DFT results

formula, symmetry, theory, remark, net magnetization [Bohr magnetons per atom]
triclinic TiSi2O5, P-1, r²SCAN, -, 0.0
tetragonal ZrTiCr2Ge2, P4/nmm, r²SCAN, -, 0.0
tetragonal CeMnInCl6, P4_2nm, r²SCAN+U, -, 0.7
Li6Tc3N6HF2, P63/mcm, HSE, -, 0.0
monoclinic Ba2(C2O4)(O2), C2/m, r²SCAN, -, 0.0
chalcopyrite-type LiPN2, -, r²SCAN, -, 0.0
hexagonal Fe4GaSb3, P6_3/mmc, r²SCAN, the magnetic order is undecided, 0.0
tetragonal Ti5Mn4, I4/mmm, r²SCAN, -, 0.2
monoclinic ZnGa2HfS6, C2/m, r²SCAN+rVV10, -, 0.0
VSeF2, P1, r²SCAN+U+rVV10, the magnetic order is undecided, 0.5
tetragonal Mn3CuPo4, P-42m, r²SCAN, the magnetic order is undecided, 0.5
rhombohedral Zn2Au2O3, R-3m, r²SCAN, -, 0.0
monoclinic BaFe2GeSe6, C2/c, r²SCAN, -, 0.0
monoclinic SrTiTeO5, Pc, r²SCAN, -, 0.0
monoclinic Be3Te8SeO16F12, Pm, HSE06+D3, -, 0.0
orthorhombic LaMoGa, Imma, r²SCAN, -, 0.0
monoclinic YGaO3, C2/c, r²SCAN, -, 0.0
monoclinic CuZrSbO5, Pc, r²SCAN+rVV10, -, 0.0
rhombohedral ScSbS3, R-3, r²SCAN+rVV10, -, 0.0
monoclinic In4Si, P2/m, r²SCAN, -, 0.0
WSb2Se5, P21/c, r²SCAN+rVV10, -, 0.0
tetragonal TiGaSn, P4/mmm, r²SCAN, -, 0.0
Ru2WO7, Pc, r²SCAN+rVV10, -, 0.0
monoclinic Ag2PdAl, P2_1, r²SCAN, -, 0.0